DFT results

* fluorinated monoclinic HfO2(-111), with 18.3 F per nm², surface Hf atom (bonded to 3 O and 4 F, and to I of the adsorbate; 1.9 Å below the adsorbate-free surface's top heavy atom) beside reacted HfI4 (split into HfI3 (on F) and I (on Hf)), coverage 0.76 per nm²: PBEsol ΔSCF on r2SCAN+rVV10 geometries (remark: its lab check passed, but had no case like this; the surface is metastable, as it has a lower form; other products may be lower; less sure, as electrons probably drifted into a level that the hole pulls down; less sure for a transition metal in a compound) core-level Hf 4f7/2 binding-energy shift (relative to the substrate's own line) 0.39 eV